Q: What does HSE06 give for Ga$_{24}$TaB$_7$N$_{32}$ (P1, no. 1)?
A: The magnetic moment is 0.00 μB/atom.

Task: estimate the HSE06 result for ilmenite NaBiO3 (R-3).
Answer: magnetic moment 0.00 μB/atom

Task: estimate the r2SCAN+rVV10 result for YBiO$_4$ (C2/c, no. 15).
Answer: magnetic moment 0.00 μB/atom

Q: What does r²SCAN give for Sc$_2$Ti$_6$WN$_9$ (R3m, no. 160)?
A: The magnetic moment is 0.00 μB/atom.

Task: estimate the r²SCAN result for PtSc$_2$Te$_2$ (P-3m1, no. 164).
Answer: magnetic moment 0.00 μB/atom

Task: estimate the r²SCAN result for CdCl$_2$ (cadmium chloride) (P4$_2$/mnm, no. 136).
Answer: magnetic moment 0.00 μB/atom

Q: What does r²SCAN give for Co$_{32}$IrB$_{31}$ (Cm, no. 8) (remark: the magnetic order is undecided)?
A: The magnetic moment is 0.01 μB/atom.

Task: estimate the r²SCAN result for Hf$_9$Hg$_5$C$_8$ (C2/m, no. 12).
Answer: magnetic moment 0.00 μB/atom